First-principles data

| Compound | Symmetry | System | Method | Remark | Specific surface energy [J/m2] |
|---|---|---|---|---|---|
| TiRu3Al2 intermetallic | #164 | (11-20) facet, 8.5 Å film | PBEsol | - | 2.58 |
| lead sulfide (PbS2) | #58 | (001) facet, 10.9 Å film | PBEsol | - | 0.31 |
| niobium copper selenide (NbCuSe2) | #186 | (11-20) facet, 5.3 Å film | HSE06 | doubtful: it includes the strain energy of another functional's geometry | 0.84 |
| uranium rhenium boride (UReB4) | #65 | (010) facet, 4.6 Å film | r2SCAN | - | 2.84 |
| Ba5Ag intermetallic | #123 | (101) facet, 8.1 Å film | MACE-MPA-0 (machine-learned potential) | - | 0.27 |
| scandium telluride (Sc2Te3) | #148 | (11-20) facet, 10.6 Å film | LDA | doubtful: it includes the strain energy of another functional's geometry | 0.66 |
| Co3PdNi2 intermetallic | #156 | (11-20) facet, 5.1 Å film | PBEsol | - | 2.41 |
| Sn2BiSbSe5 | Cm | (010) surface, 11.7 Å film | SevenNet-0 (machine-learned potential) | - | 0.04 |
| MgTi2Nb intermetallic | #123 | (110) facet, 7.0 Å film | optB88-vdW | doubtful: it includes the strain energy of another functional's geometry | 1.75 |
| RuIrCu intermetallic | #129 | (110) facet, 7.6 Å film | r2SCAN | - | 2.82 |
| Mg2Si | P-62m | (10-10) surface, 6.1 Å film | PET-MAD-S 1.6 (machine-learned potential) | - | 0.97 |
| ruthenium hydride (RuH) | #225 | (001) facet, 11.9 Å film | SevenNet-0 (machine-learned potential) | - | -0.76 |
| Co2Al | Cmmm | (100) surface, 8.0 Å film | PBEsol | - | 2.38 |
| HfIrCuAl intermetallic | #216 | (110) facet, 4.4 Å film | vdW-DF-cx | doubtful: it includes the strain energy of another functional's geometry | 2.17 |
| lanthanum chromium sulfide (LaCrS3) | #62 | (001) facet, 19.4 Å film | r2SCAN+rVV10 | - | 1.04 |
| Pd2AgSn4 intermetallic | #166 | (10-11) facet, 7.5 Å film | PBEsol | - | 0.75 |
| magnesium manganese copper sulfide (MgMnCu2S4) | #121 | (100) facet, 8.0 Å film | PBEsol | - | 0.87 |
| PtPd4 | I4/m | (110) surface, 13.0 Å film | EAM (force field) | - | 1.88 |
| SrCaZnAs2 | Cmc21 | (100) surface, 8.5 Å film | PBEsol | - | 0.99 |
| Ti4SnC2P | P-6m2 | (11-20) surface, 6.3 Å film | r2SCAN | - | 2.29 |
| SrHfPt intermetallic | #129 | (100) facet, 4.7 Å film | HSE06 | doubtful: it includes the strain energy of another functional's geometry | 0.95 |
| RhNi3Al4 intermetallic | #123 | (110) facet, 6.1 Å film | r2SCAN+rVV10 | - | 2.04 |
| lanthanum tin oxide (La4Sn2O) | #139 | (100) facet, 7.2 Å film | HSE12s | doubtful: it includes the strain energy of another functional's geometry | 0.92 |
| magnesium lanthanum nickel silicide (MgLaNi2Si2) | #164 | (11-20) facet, 8.2 Å film | HSE06 | doubtful: it includes the strain energy of another functional's geometry | 1.34 |